Calculated properties

| Crystal | Symmetry | System | Method | Remark | Result |
|---|---|---|---|---|---|
| Si₂GeO₆ | #5 | - | DFT-PBEsol | - | smallest first-neighbour distance of germanium 1.758 Å; maximum distance from Ge to its first-shell neighbors 1.760 Å |
| SnGe₇ | #8 | - | DFT-PBE | - | smallest first-neighbour distance of germanium 2.473 Å; maximum distance from Ge to its first-shell neighbors 2.667 Å |
| PtNi₃Ge₂Si₂ | #6 | - | DFT-PBEsol | - | smallest first-neighbour distance of germanium 2.305 Å; maximum distance from Ge to its first-shell neighbors 2.888 Å |
| ZrSn₂GeSi₂N₈ | #6 | - | DFT-PBE | - | smallest first-neighbour distance of germanium 1.837 Å; maximum distance from Ge to its first-shell neighbors 1.908 Å |
| Pd₂Ni₂GeSi₃ | #6 | - | DFT-PBE | - | smallest first-neighbour distance of germanium 2.421 Å; maximum distance from Ge to its first-shell neighbors 2.690 Å |
| GeSi₃ | #5 | - | DFT-PBEsol | - | smallest first-neighbour distance of germanium 2.385 Å; maximum distance from Ge to its first-shell neighbors 2.469 Å |
| Ge2Bi2SeSTe3 | Cm | - | DFT-PBEsol | - | smallest first-neighbour distance of germanium 2.373 Å; maximum distance from Ge to its first-shell neighbors 3.156 Å |
| GeSiN2O | Cm | -2.4% biaxial strain in the (100) plane, other dimensions held | DFT-PBE | doubtful | smallest first-neighbour distance of germanium 1.783 Å |
| Pd₂Ni₂SiGe₃ | #6 | - | DFT-PBEsol | - | smallest first-neighbour distance of germanium 2.390 Å; maximum distance from Ge to its first-shell neighbors 2.848 Å |
| PtPdNi₂Ge₄ | #6 | - | DFT (LDA) | - | smallest first-neighbour distance of germanium 2.305 Å; maximum distance from Ge to its first-shell neighbors 2.775 Å |
| SnGeO2 | - | sheet, -1.2% uniaxial strain along a shortest lattice vector | DFT-PBE | doubtful | smallest first-neighbour distance of germanium 1.927 Å |
| Pd4GeSi3 | Pm | - | DFT-PBEsol | - | smallest first-neighbour distance of germanium 2.500 Å; maximum distance from Ge to its first-shell neighbors 2.815 Å |